Calculated properties

Ga6Mn5 (C2/m) was studied in r²SCAN, where its density equals 6.96 g/cm³, its energy relative to competing phases equals 40 meV atom⁻¹, its atomisation energy per atom equals 3.20 eV per atom and its Fermi-level density of states equals 0.47 per eV per atom.

Within HSE, ordered Sc0.25Al0.75N (Cm) is found to have a computed E_g (direct) of 5.09 eV.

LaIn2Br5 (Pnma) was studied in HSE, where its computed band gap E_g equals 3.01 eV.

Within the RPA on a reaction (on r2SCAN's orbitals), Rb2LiMnH6 (P-3m1) is found to have an average H2 desorption energy for complete release (RPA) of 0.81 eV per molecule.

Within the RPA on formation and cohesion (on r2SCAN's orbitals), PdSr (Cmcm) is found to have an E_coh (RPA) of 3.16 eV per atom and a RPA-calculated E_form of -0.61 eV per atom.

Within r²SCAN, Ti6GeN(10-14) (R-3m) is found to have a surface energy per unit area of 2.28 J m⁻².

Within r2SCAN+U, TaTiFeO6 (P4_2nm) is found to have a computed E_g (direct) of 2.44 eV.

InPd4Si(210) (Pnma) was studied in r²SCAN, where its surface energy per unit area equals 1.34 J m⁻².

Within r²SCAN, Sc3CO2 (C2/m) is found to have a G-modulus of 133 GPa and an E-modulus of 321 GPa.

hexagonal Mn5Si3 (P6_3/mcm) was studied in r²SCAN, where its density equals 5.90 g/cm³, its energy relative to competing phases equals -61 meV atom⁻¹, its atomisation energy per atom equals 4.14 eV per atom and its Fermi-level density of states equals 0.35 per eV per atom. Experiment gives Mn5Si3 (P63/mcm) a density of 6.01 g/cm³ (hexagonal).

Within G₀W₀@HSE06, Mo2Y5O12 (C2) is found to have a minimum direct quasiparticle gap within a single spin channel (G_0W_0, HSE06 starting point) of 1.89 eV, an exchange splitting of the conduction band minimum from G0W0 on top of HSE06 of 0.15 eV, a G0W0 quasiparticle band gap with an HSE06 starting point of 1.87 eV and a VBM exchange splitting ΔE_ex (G₀W₀/HSE06) of 1.25 eV.

V2UO6 (P-31m) was studied in r²SCAN, where its max. atomic moment equals 1.13 Bohr magnetons, its magnetization equals 0.45 T and its E(lowest non-FM order) − E(FM) equals 6 meV per magnetic atom.